Calculated properties

formula; space group; system; method; remark; result
cubic In2O3; -; potassium substituting for indium (K_In), S6-symmetric In site, charge -2, no free-carrier scattering, 1e20 defects/cm³; HSE06 (partly with r2SCAN force constants) + T-matrix and Boltzmann transport; "the same calculation in r2SCAN missed its lab check on dopants that give free carriers; the defect's scattering is probably a little low"; lattice thermal conductivity at 300 K (with only the defect's force-constant change) 10.5 W/(m K)
α-quartz GeO2; P3121; C migration by the interstitial mechanism, path: the lowest for long-range travel along one line, charge 0; HSE06 hybrid DFT; not checked against measurements; migration barrier 2.83 eV
a-In–Ga–Zn–O with cation ratio In:Ga:Zn = 4:2:3; -; "O atom (of a hydroxyl; neighbours Ga at 1.93 Å (which has 4 O), In at 2.28 Å (6 O); H at 1.010 Å; 1.01 Å from the defect) at interstitial H (charge +1; as a hydroxyl; nearest metals Ga at 2.4 Å, In at 2.7 Å, Ga at 2.8 Å, In at 2.8 Å and In at 2.8 Å)"; HSE06 on r2SCAN geometries; "such values missed their lab check; a learned potential made the glass; the sign means little, as η is near 1"; "quadrupole coupling C_Q of ¹⁷O 4.06 MHz; field-gradient asymmetry η 0.99"
4H-SiC; -; beryllium substituting for carbon (Be_C), on the quasi-cubic site of C, net spin 0 μB at charge +2 and 1 μB at charge +1, in a metastable form at charge +1; HISS; "it has rearranged away from the named sites; one charge is never the lowest (negative U); such values missed their lab check"; "relaxation energy (charge +2, from the geometry of charge +1) 0.57 eV; Huang Rhys factor (charge +2, from the geometry of charge +1) 12; effective phonon energy (charge +2, along the +2/+1 configuration coordinate) 41 meV; relaxation energy (charge +1, from the geometry of charge +2) 0.53 eV; Huang Rhys factor (charge +1, from the geometry of charge +2) 12; effective phonon energy (charge +1, along the +2/+1 configuration coordinate) 40 meV"
Pd in place of one Mo atom 2.1 Å below the Mo(110) surface; -; -; RPBE on rescaled rev-vdW-DF2 geometries; the same calculation in rev-vdW-DF2 missed its lab check on pure metals; "substitution energy (Pd taken from solid Pd, Mo returned to solid Mo) 0.90 eV; segregation energy (from the like site 4.4 Å deep, negative if this site is favored) 0.02 eV"
gas-phase reaction Ti(NHMe)(OMe)3 → TiH(OMe)3 + HN=CH2; -; -; r2SCAN-D4//PBE0-D3(BJ); not checked against measurements; reaction enthalpy at 298 K 206.4 kJ/mol
wz-AlN with In on 16.7% of all cation sites, ordered into alternate cation layers along c; -; stress-free, Al40In8N48 cell, single domain; r2SCAN meta-GGA; not checked against measurements; "elastic constant C11 360 GPa; elastic constant C12 131 GPa; elastic constant C13 103 GPa; elastic constant C33 365 GPa; elastic constant C44 103 GPa"
an O vacancy with 2 La in place of 2 Hf beside it near the interface of amorphous HfO2 on amorphous In3GaZn2O8; -; 0.1 Å into the amorphous HfO2 from interface 1; TASK; "one site in one model; shallow levels aren't counted"; "stable charge with the Fermi level at the VBM of amorphous In3GaZn2O8 2 e; stable charge with the Fermi level at the CBM of amorphous In3GaZn2O8 0.00 e"